Simulation summary

Compound  Symmetry  System  Functional  Remark  Result
SrMgAu2Zn2  P-3m1  -  DFT-PBEsol  -  DOS within ~0.2 eV of EF 0.401 states/eV per atom; G_Hill 27.50 GPa; aggregate Young's modulus Y (VRH) 72.47 GPa; elastic constant C11 136.6 GPa; elastic constant C12 66.49 GPa; elastic constant C13 37.68 GPa
Sc3Sn  Pm-3m  (111) facet, 10.3 Å thick layer  DFT (LDA)  -  DOS within ~0.2 eV of EF 1.908 states/eV per atom
VPd  P4/mmm  (110) facet, 9.4 Å thick layer  DFT-HSE06  -  DOS within ~0.2 eV of EF 0.829 states/eV per atom
AuAgCu2  Pmmm  (110) facet, 4.4 Å thick layer  DFT-r2SCAN  -  DOS within ~0.2 eV of EF 0.274 states/eV per atom
Pt5Ni7  C2/m  (001) facet, 5.5 Å thick layer  HISS  doubtful: the cells may be in different spin or electronic states, so their differences needn't come from the stated change  DOS within ~0.2 eV of EF 0.311 states/eV per atom; spin polarization near the Fermi level -9.01 %; largest local magnetic moment (spin contribution) 1.051 μ_B
MnCo5  P4/mmm  (101) surface, 4.7 Å film  DFT-PBEsol  -  DOS within ~0.2 eV of EF 1.157 states/eV per atom; spin polarization near the Fermi level -58.19 %; largest local magnetic moment (spin contribution) 3.331 μ_B
TaPt  P4/mmm  (101) facet, 18.4 Å thick layer  DFT-HSE06  -  DOS within ~0.2 eV of EF 0.550 states/eV per atom
HfZrNbS6  P312  2D form, 4L  vdW-DF3-opt2  -  DOS within ~0.2 eV of EF 0.493 states/eV per atom
Nb3Au  P4/mmm  (110) surface, 4.8 Å film  v2-sregTM  doubtful  DOS within ~0.2 eV of EF 1.133 states/eV per atom
NiAgCu5  I4mm  (100) facet, 6.6 Å thick layer  DFT-PBEsol  -  DOS within ~0.2 eV of EF 0.535 states/eV per atom
VRuRhZn  F-43m  -  DFT-PBEsol  -  DOS within ~0.2 eV of EF 0.242 states/eV per atom; mean Fermi velocity ⟨vF⟩ 3.223 10⁵ m/s; G_Hill 100.5 GPa; aggregate Young's modulus Y (VRH) 265.7 GPa; elastic constant C11 363.2 GPa; elastic constant C12 190.4 GPa
TaRh2  -  (001) surface slab, thickness of about 12 Å, with substitution of the outermost Rh by Ir  DFT-r2SCAN  -  DOS within ~0.2 eV of EF 0.481 states/eV per atom
Ta3Mo  P21/m  (001) facet, 11.0 Å thick layer  rev-vdW-DF2  -  DOS within ~0.2 eV of EF 0.923 states/eV per atom
La5Zn4Al  P4/mmm  (101) surface, 10.9 Å film  HSE12  -  DOS within ~0.2 eV of EF 0.601 states/eV per atom
MgZr2Mo  P4/mmm  (110) facet, 9.6 Å thick layer  HSE12s  -  DOS within ~0.2 eV of EF 0.989 states/eV per atom
ScZrRuFe  F-43m  (110) surface, 8.9 Å film  DFT-HSE06  -  DOS within ~0.2 eV of EF 0.426 states/eV per atom; spin polarization near the Fermi level -9.34 %; largest local magnetic moment (spin contribution) 2.750 μ_B
Sr2RhGa  R3m  (11-20) facet, 4.3 Å thick layer  DFT-r2SCAN  doubtful  DOS within ~0.2 eV of EF 0.664 states/eV per atom
CaCoSb2  P4/nmm  (101) facet, 7.8 Å thick layer  DFT-r2SCAN  -  DOS within ~0.2 eV of EF 0.538 states/eV per atom; spin polarization near the Fermi level 15.97 %; largest local magnetic moment (spin contribution) 2.037 μ_B
Tm  -  (001) surface slab, film thickness ~8 Å  LDA (VWN)  doubtful  DOS within ~0.2 eV of EF 15.87 states/eV per atom; spin polarization near the Fermi level -96.09 %; largest local magnetic moment (spin contribution) 1.134 μ_B
Co2ZnAl3  P4/mmm  (101) facet, 10.9 Å thick layer  r2SCAN+rVV10  -  DOS within ~0.2 eV of EF 0.297 states/eV per atom; spin polarization near the Fermi level 27.56 %; largest local magnetic moment (spin contribution) 1.508 μ_B
Ti4In  Immm  -  DFT-r2SCAN  -  DOS within ~0.2 eV of EF 1.023 states/eV per atom
CaSc4Zn5  P4/mmm  -  DFT (LDA)  -  DOS within ~0.2 eV of EF 0.862 states/eV per atom
Ta5W  Cmmm  (010) surface, 13.9 Å film  DFT-HSE06  -  DOS within ~0.2 eV of EF 1.011 states/eV per atom
BaPt2Zn4  -  (100) film, about 8 Å thick (on the ordered crystal's own axes)  DFT-HSE06  -  DOS within ~0.2 eV of EF 0.318 states/eV per atom
Au2Sn  I4/mmm  (101) facet, 17.0 Å thick layer  r2SCAN+SOC  -  DOS within ~0.2 eV of EF 0.338 states/eV per atom
Ba3LaO4  C2/m  -  r2SCAN+D3(BJ)-ATM  -  DOS within ~0.2 eV of EF 0.225 states/eV per atom
LaRhPdSi2  I-4m2  -  AM05  -  DOS within ~0.2 eV of EF 0.817 states/eV per atom
La2GaTe  R-3m  (11-20) facet, 8.6 Å thick layer  r2SCAN+SOC  -  DOS within ~0.2 eV of EF 0.706 states/eV per atom
Hf4NiGe  I422  (100) facet, 12.9 Å thick layer  optB86b-vdW  -  DOS within ~0.2 eV of EF 1.128 states/eV per atom
Ca4Mg  P-421c  (110) surface, 5.0 Å film  DFT-PBEsol  doubtful  DOS within ~0.2 eV of EF 1.192 states/eV per atom
MoIr  P4/mmm  (101) facet, 8.9 Å thick layer  DFT-r2SCAN  -  DOS within ~0.2 eV of EF 0.789 states/eV per atom
Pd8AuSn6  R-3  (0001) facet, 10.9 Å thick layer  BEEF-vdW  doubtful  DOS within ~0.2 eV of EF 0.422 states/eV per atom